Simulation summary

HSE06+SOC run on Zn0.5Cd0.5Se/CdSe heterostructure, coherently strained to (001)-oriented InP finished: CBO (CdSe − Zn0.5Cd0.5Se) = -0.348 eV, VBO (Zn0.5Cd0.5Se − CdSe) = -0.0988 eV, calculated band gap of Zn0.5Cd0.5Se = 1.75 eV, calculated band gap of CdSe = 1.30 eV